Simulation summary

## baddeleyite-type hafnium dioxide, pair made of the Hf vacancy and a W substitutional on Hf (V_Hf–W_Hf), charge -2, atom: O with 2 Hf at 1.93 to 2.00 Å, 2.1 Å from the defect
r2SCAN ΔSCF results
remark: such values missed their lab check
O 1s core-level shift relative to the same site in the perfect crystal: -1.46 eV
O 1s core-level binding energy shift relative to the average over O sites in the perfect crystal: -1.70 eV
O 1s BE shift due to initial-state effects, relative to the same lattice site in the pristine bulk: -1.32 eV
final-state relaxation contribution to the O 1s BE shift from the perfect-lattice value at the same site: -0.14 eV